First-principles data

PBEsol gives orthorhombic HgTl2Br4 [Pbam] a mass density of 6.75 g/cm^3. r2SCAN gives tetragonal Al3ZnLa [I4mm] a mass density of 4.66 g/cm^3, a signed distance to the hull of all other phases (positive above) of -26 meV atom⁻¹, an atomization energy per atom of 3.71 eV/atom and a density of states at the Fermi energy of 0.27 per eV per atom. r²SCAN+U predicts that monoclinic TaCeBa2O6 [C2/m] has a mass density of 7.19 g/cm^3 and a signed distance to the hull of all other phases (positive above) of -46 meV atom⁻¹. r2SCAN gives monoclinic Li2SiO3 [Cc] a mass density of 2.55 g/cm^3, a signed distance to the hull of all other phases (positive above) of 37 meV atom⁻¹ and an atomization energy per atom of 5.42 eV/atom. In experiments on Li2SiO3 (Cmc21), the density is 2.52 g/cm³ (298 K). r2SCAN predicts that rhombohedral IrFeBa2O6 [R-3m] has a mass density of 7.61 g/cm^3, a signed distance to the hull of all other phases (positive above) of 15 meV atom⁻¹, an atomization energy per atom of 5.35 eV/atom and a density of states at the Fermi energy of 0.21 per eV per atom. r2SCAN predicts that Ca12Ni2Pb3 [I4/mmm] has a mass density of 3.87 g/cm^3, a signed distance to the hull of all other phases (positive above) of 48 meV atom⁻¹, an atomization energy per atom of 2.87 eV/atom and a density of states at the Fermi energy of 0.30 per eV per atom. r²SCAN+U predicts that tetragonal RuFeBa3O7 [I4mm] has a mass density of 6.46 g/cm^3 and a density of states at the Fermi energy of 0.06 per eV per atom. r2SCAN gives monoclinic AlScLi2O4 [P2/m] a mass density of 3.42 g/cm^3 and an atomization energy per atom of 5.79 eV/atom. r2SCAN predicts that HfZr2 [P6/mmm] has a mass density of 8.82 g/cm^3, a signed distance to the hull of all other phases (positive above) of -30 meV atom⁻¹, an atomization energy per atom of 5.94 eV/atom and a density of states at the Fermi energy of 0.67 per eV per atom. PBE gives hexagonal NiMoAs [P-62m] a mass density of 9.31 g/cm^3, a signed distance to the hull of all other phases (positive above) of 40 meV atom⁻¹, an atomization energy per atom of 4.88 eV/atom and a density of states at the Fermi energy of 0.87 per eV per atom. r2SCAN gives CsZn4AsP2 [P4/mmm] a mass density of 5.01 g/cm^3, a signed distance to the hull of all other phases (positive above) of 10 meV atom⁻¹ and an atomization energy per atom of 2.43 eV/atom. r2SCAN gives monoclinic LuLiI4 [P2/c] a mass density of 4.93 g/cm^3, a signed distance to the hull of all other phases (positive above) of 43 meV atom⁻¹ and an atomization energy per atom of 3.28 eV/atom.